| compound | space group | functional | result |
|---|---|---|---|
| BaLa7Mg5Nb3O24 | Cm | r2SCAN | electron density-of-states effective mass 5.5 mₑ; effective density of states at the conduction band edge at 300 K 3.3e+20 cm⁻³; E_CB2 − E_CB1 0.04 eV; effective mass of holes 2.2 mₑ; density of states effective mass of holes 3.5 mₑ; effective density of states at the valence band edge at 300 K 1.6e+20 cm⁻³ |
| Rb3Dy3US8 | R-3m | r²SCAN+rVV10 | electron density-of-states effective mass 6.7 mₑ; effective density of states at the conduction band edge at 300 K 4.4e+20 cm⁻³; energy separation to the next conduction band of the same spin 0.03 eV; effective mass of holes 15 mₑ; density of states effective mass of holes 7.8 mₑ; effective density of states at the valence band edge at 300 K 5.4e+20 cm⁻³ |
| bismuth vanadate (BiVO4) | Cmcm | r2SCAN | electron density-of-states effective mass 1.3 mₑ; effective density of states at the conduction band edge at 300 K 3.8e+19 cm⁻³; E_CB2 − E_CB1 0.29 eV; effective mass of holes 1.9 mₑ; density of states effective mass of holes 2.4 mₑ; effective density of states at the valence band edge at 300 K 9.5e+19 cm⁻³ |
| Co3Fe4(PO4)6 | P-1 | r²SCAN+U | electron density-of-states effective mass 18 mₑ; effective density of states at the conduction band edge at 300 K 1.9e+21 cm⁻³; energy separation to the next conduction band of the same spin 0.13 eV; density of states effective mass of holes 15 mₑ; effective density of states at the valence band edge at 300 K 1.4e+21 cm⁻³; separation of the two highest valence bands in the VBM spin channel 0.15 eV |
| strontium stannate (SrSnO3) | P2_1/c | r2SCAN | electron density-of-states effective mass 0.35 mₑ; effective density of states at the conduction band edge at 300 K 5.2e+18 cm⁻³; E_CB2 − E_CB1 2.37 eV; effective mass of holes 4.1 mₑ; density of states effective mass of holes 6.2 mₑ; effective density of states at the valence band edge at 300 K 3.9e+20 cm⁻³ |
| Mn2Hf3S8 | C2/m | r2SCAN | electron density-of-states effective mass 1.2 mₑ; effective density of states at the conduction band edge at 300 K 3.5e+19 cm⁻³; energy separation to the next conduction band of the same spin 0.12 eV; effective mass of holes 1.8 mₑ; density of states effective mass of holes 3.0 mₑ; effective density of states at the valence band edge at 300 K 1.3e+20 cm⁻³ |
| CaMgCdF6 | P42nm | r2SCAN | electron density-of-states effective mass 0.60 mₑ; effective density of states at the conduction band edge at 300 K 1.2e+19 cm⁻³; E_CB2 − E_CB1 1.19 eV; effective mass of holes 3.0 mₑ; density of states effective mass of holes 12 mₑ; effective density of states at the valence band edge at 300 K 1.1e+21 cm⁻³ |
| La3PS6 | Cmc2_1 | r²SCAN+rVV10 | electron density-of-states effective mass 4.5 mₑ; effective density of states at the conduction band edge at 300 K 2.4e+20 cm⁻³; E_CB2 − E_CB1 0.00 eV; effective mass of holes 1.8 mₑ; density of states effective mass of holes 3.9 mₑ; effective density of states at the valence band edge at 300 K 2e+20 cm⁻³ |
| dysprosium titanate (Dy2Ti2O7) | Fd-3m | r2SCAN | electron density-of-states effective mass 1.7 mₑ; effective density of states at the conduction band edge at 300 K 5.6e+19 cm⁻³; E_CB2 − E_CB1 0.00 eV; effective mass of holes 1.3 mₑ; density of states effective mass of holes 5.3 mₑ; effective density of states at the valence band edge at 300 K 3.1e+20 cm⁻³ |
| Ca2BrCl3 | R-3m | r²SCAN+rVV10 | electron density-of-states effective mass 0.82 mₑ; effective density of states at the conduction band edge at 300 K 1.9e+19 cm⁻³; E_CB2 − E_CB1 0.15 eV; effective mass of holes 1.4 mₑ; density of states effective mass of holes 1.6 mₑ; effective density of states at the valence band edge at 300 K 5e+19 cm⁻³ |
| chromium tetrafluoride (CrF4) | C2/c | r²SCAN+U+rVV10 | electron density-of-states effective mass 19 mₑ; effective density of states at the conduction band edge at 300 K 2.1e+21 cm⁻³; energy separation to the next conduction band of the same spin 0.02 eV; effective mass of holes 38 mₑ; density of states effective mass of holes 24 mₑ; effective density of states at the valence band edge at 300 K 2.9e+21 cm⁻³ |
| Cs2LiYBi2 | Ibam | r²SCAN+rVV10 | electron density-of-states effective mass 2.7 mₑ; effective density of states at the conduction band edge at 300 K 1.1e+20 cm⁻³; E_CB2 − E_CB1 0.04 eV; effective mass of holes 0.84 mₑ; density of states effective mass of holes 1.5 mₑ; effective density of states at the valence band edge at 300 K 4.6e+19 cm⁻³ |